Calculated properties

## SiGe (P1)
DFT (LDA) results
mixing energy relative to Ge and Si in the R-3 structure: 22.17 meV per atom

## wurtzite InN (P63mc), C substituting for N, 5.56% C
DFT-r2SCAN results
remark: doubtful: the moment doesn't fit the electron count, so bands are partly filled on this k-mesh
total spin moment m_s of the cell: 0.851 Bohr magnetons
maximum spin magnetic moment on a single atom: 0.179 Bohr magnetons

## rutile TiO2 (P42/mnm), (001) surface, 5.9 Å film
PBE+U results
remark: doubtful: it includes the strain energy of another functional's geometry
γ_surf: 1.2 J/m^2
expt.: TiO2 (rutile, P42/mnm): mean surface energy 2.2 J/m² (surface enthalpy)

## GaAl₃As₃Sb (Pm)
DFT-r2SCAN results
remark: doubtful
conduction-band effective mass: 0.18 m_0

## SnSi₆Ge₇ (R3), point defect Bi_Ge (site 3 of 3), 1 in 21
DFT-r2SCAN results
calculated HOMO-LUMO gap: 0.000 eV

## Zr₂HfS₅Se (P3m1), point defect Bi_Se, 1 in 4
MACE-MPA-0+D3(BJ) (machine-learned potential) results
substitutional energy: 1.7 eV

## Ru₂TiTa (P4/mmm), (110) surface, 4.4 Å film
DFT-r2SCAN results
density of states N(E) averaged over approximately E_F ± 0.2 eV: 0.703 states/eV per atom

## NiRuGe₂ (P4/mmm), (110) surface, 8.6 Å film
DFT-PBE results
mean NN distance: 2.529 angstrom
slab thickness between the outermost nuclei: 6.755 angstrom
shortest nearest-neighbor distance: 2.439 angstrom

## NaSbSSe (R3m), neutral point defect Se_Na, 28-atom cell, from the pure elements
DFT-PBE results
remark: doubtful
ΔE_f: 2.9 eV

## rhombohedral WS₂, two-dimensional structure, 1 layer
DFT-PBE results
electron affinity: 3.7 eV

## FeSi-type CrSi
DFT-r2SCAN results
density of states N(E) averaged over approximately E_F ± 0.2 eV: 0.966 states/eV per atom

## Sn₂Si₄C₅Ge (P3m1)
DFT-r2SCAN results
density of states N(E) averaged over approximately E_F ± 0.4 eV: 0.111 states/eV per atom

## petříčekite (CuSe₂), (110) surface, 7.9 Å film
DFT-r2SCAN results
density of states N(E) averaged over approximately E_F ± 0.2 eV: 0.488 states/eV per atom

## InAuSeTe (R3m), (11-20) surface, 4.5 Å film
PET-OMat-S (machine-learned potential) results
γ_surf: 0.0 J/m^2

## Ta₂O₅ (Cmmm), (010) surface, 19.7 Å film
PET-OMat-S (machine-learned potential) results
γ_surf: 0.6 J/m^2

## Ga₂NAs (R3m), (11-20) surface, 7.2 Å film
DFT-PBE results
remark: doubtful: it includes the strain energy of another functional's geometry
γ_surf: 0.1 J/m^2